Computed values

At the BEEF-vdW level, Ni$_8$PtFeMn$_2$ (space group No. 8) shows a theoretical energy band gap of 0.00 eV.

According to HSE06, the yttrium manganese sulfide Y2MnS4 (space group Cmc2_1) (AFM, alternating (001) planes) has a theoretical energy band gap of 1.70 eV.

At the evGW0@PBEsol level, Cu$_4$La$_4$O$_4$SSe$_3$ (space group No. 99) shows a theoretical energy band gap of 2.71 eV.

At the BEEF-vdW level, UFe4C4 (space group I4/m) shows a theoretical energy band gap of 0.00 eV.

According to r2SCAN, AuHf$_3$N (space group No. 221) (ε$_{biax}$ = -1% in the (110) plane) has a theoretical energy band gap of 0.00 eV.

At the HSE03 level, TiSc$_2$As$_3$ (space group No. 139) shows a theoretical energy band gap of 0.00 eV.

At the HSE06 level, NiTiGe (space group No. 189) shows a theoretical energy band gap of 0.00 eV.

At the PBEsol level, Mn2Cu3Al (space group P4mm) shows a theoretical energy band gap of 0.00 eV.